* amorphous InGaZnO4, O atom (bonded to 1 In, 2 Ga and 1 Zn; 3.11 Å from the defect) at an O vacancy (charge 0; the missing O was bonded to 3 In and 1 Ga; nearest metals In at 1.9 Å, In at 2.0 Å, In at 2.5 Å, Ga at 2.5 Å and Ga at 2.9 Å): LAK on r²SCAN geometries (remark: such values missed their lab check; a learned potential made the glass) ¹⁷O QCC (C_Q) -1.98 MHz